Computed values

adlayer of atomic Ni on Ni/Si-terminated NiSi(010) (axes b < a < c), 1.16 nm² cell by optB88-vdW//rev-vdW-DF2 (remark: not checked against measurements; the surface itself rearranges) => average formation energy per adsorbate at a coverage of 3.5 nm⁻², relative to bulk Ni -0.44 eV, average formation energy per adsorbate at a coverage of 6.9 nm⁻², relative to bulk Ni -0.34 eV
an adlayer of CH3O on Al/Cu-terminated θ-CuAl2(101), 1.41 nm² cell by rev-vdW-DF2 (remark: not checked against measurements) => average formation energy per adsorbate at a coverage of 0.7 nm⁻², relative to gas-phase CH₄, H₂O and H₂ -0.16 eV, average formation energy per adsorbate at a coverage of 7.1 nm⁻², relative to gas-phase CH₄, H₂O and H₂ -0.15 eV
NH overlayer on the Al/Cu-terminated η2-CuAl(001) surface, indexed with b < c < a, 1.23 nm² cell by optB88-vdW//rev-vdW-DF2 (remark: not checked against measurements) => mean reaction energy per adsorbate for forming the adlayer from NH₃(g) and H₂(g), at 0.8 nm⁻² -0.41 eV
an adlayer of atomic Si on Ir(100), 1.19 nm² cell by RPBE//rev-vdW-DF2 => mean reaction energy per adsorbate for forming the adlayer from SiH₄(g) and H₂(g), at 0.8 nm⁻² -2.11 eV, mean reaction energy per adsorbate for forming the adlayer from SiH₄(g) and H₂(g), at 2.5 nm⁻² -2.12 eV, mean reaction energy per adsorbate for forming the adlayer from SiH₄(g) and H₂(g), at 5.0 nm⁻² -2.00 eV, mean reaction energy per adsorbate for forming the adlayer from SiH₄(g) and H₂(g), at 6.7 nm⁻² -1.93 eV, mean reaction energy per adsorbate for forming the adlayer from SiH₄(g) and H₂(g), at 10.1 nm⁻² -1.31 eV, mean reaction energy per adsorbate for forming the adlayer from SiH₄(g) and H₂(g), at 16.8 nm⁻² -0.78 eV
Al(CH₃) adsorbed on Rh(100), 1.16 nm² cell by optB88-vdW//rev-vdW-DF2 (remark: not checked against measurements) => average formation energy per adsorbate at a coverage of 0.9 nm⁻², relative to bulk Al and gas-phase CH₄ and H₂ -1.85 eV, average formation energy per adsorbate at a coverage of 6.9 nm⁻², relative to bulk Al and gas-phase CH₄ and H₂ -2.05 eV, average formation energy per adsorbate at a coverage of 8.6 nm⁻², relative to bulk Al and gas-phase CH₄ and H₂ -1.86 eV, average formation energy per adsorbate at a coverage of 10.3 nm⁻², relative to bulk Al and gas-phase CH₄ and H₂ -1.57 eV
CH₃C-covered Al-terminated Ni₂Al₃(101̄1), 1.21 nm² cell by optB88-vdW//rev-vdW-DF2 (remark: not checked against measurements; the surface itself rearranges; a forced packing, past saturation) => mean reaction energy per adsorbate for forming the adlayer from CH₄(g) and H₂(g), at 9.9 nm⁻² 2.23 eV
SiF adlayer on the Si/Ti-terminated Ti₅Si₃(0001) surface, 1.44 nm² cell by r2SCAN+rVV10//rev-vdW-DF2 (remark: not checked against measurements; run without spin, with rev-vdW-DF2's change with spin added; the program warned about an electronic state) => average formation energy per adsorbate at a coverage of 0.7 nm⁻², relative to gas-phase HF, SiH₄ and H₂ -1.83 eV, average formation energy per adsorbate at a coverage of 4.2 nm⁻², relative to gas-phase HF, SiH₄ and H₂ -2.06 eV, average formation energy per adsorbate at a coverage of 5.6 nm⁻², relative to gas-phase HF, SiH₄ and H₂ -1.95 eV, average formation energy per adsorbate at a coverage of 6.3 nm⁻², relative to gas-phase HF, SiH₄ and H₂ -1.91 eV, average formation energy per adsorbate at a coverage of 8.3 nm⁻², relative to gas-phase HF, SiH₄ and H₂ -1.65 eV